Calculated properties

- monoclinic Al2 Ca2 La1 Ni4 (C2/m, #12): r2SCAN DOS(EF) 0.60 per eV per atom
- ScPd6Tl (P4/mmm): r2SCAN DOS(EF) 0.55 per eV per atom
- Fe2NiPt8 (C2/m): r2SCAN DOS(EF) 0.71 per eV per atom
- orthorhombic Ca1 Mg2 Pd1 (Cmcm, #63): r2SCAN DOS(EF) 0.54 per eV per atom
- tetragonal Nb1 Pd14 Sb1 (P4/mmm, #123): r2SCAN DOS(EF) 0.77 per eV per atom
- monoclinic Ge2 Pd8 Sn1 (C2/m, #12): r2SCAN DOS(EF) 0.37 per eV per atom
- tetragonal La2 Pt4 Sn3 Ti1 (P-4m2, #115): r2SCAN DOS(EF) 0.60 per eV per atom
- YZn3Ga2 (Immm): r2SCAN DOS(EF) 0.22 per eV per atom
- orthorhombic Mn2 Si1 (Pnma, #62): r2SCAN DOS(EF) 0.44 per eV per atom
- monoclinic Ag1 Au3 Mg6 (P2_1/m, #11): r2SCAN DOS(EF) 0.29 per eV per atom
- cubic Co1 Mn3 Si1 (P2_13, #198): r2SCAN DOS(EF) 0.50 per eV per atom
- orthorhombic Al4 Sc3 Zr1 (Pmma, #51): r2SCAN DOS(EF) 0.56 per eV per atom
- ZrIrPdIn (F-43m): r2SCAN DOS(EF) 0.56 per eV per atom
- hexagonal B2 Os3 U1 (P6/mmm, #191): r2SCAN DOS(EF) 0.40 per eV per atom
- LaTiSn3 (P63/mmc): r2SCAN DOS(EF) 0.29 per eV per atom
- CuAg3Au4 (I4/mmm): r2SCAN DOS(EF) 0.26 per eV per atom
- orthorhombic Cu2 Ti1 Zn4 (Cmmm, #65): r2SCAN DOS(EF) 0.32 per eV per atom
- orthorhombic Y1 Zn1 Zr1 (Cmcm, #63): r2SCAN DOS(EF) 0.81 per eV per atom
- tetragonal F2 Hg1 In2 (I4/mmm, #139): r2SCAN DOS(EF) 0.076 per eV per atom
- orthorhombic Ag1 B1 Pd3 (Amm2, #38): r2SCAN DOS(EF) 0.31 per eV per atom
- tetragonal Fe1 Ni2 Rh9 (P4/mmm, #123): r2SCAN DOS(EF) 0.94 per eV per atom
- rhombohedral Al3 Mn1 Y2 (R-3m, #166): r2SCAN DOS(EF) 0.52 per eV per atom
- TaVP (Pnma): r2SCAN DOS(EF) 0.57 per eV per atom
- orthorhombic C1 W2 (Pbcn, #60): r2SCAN DOS(EF) 0.45 per eV per atom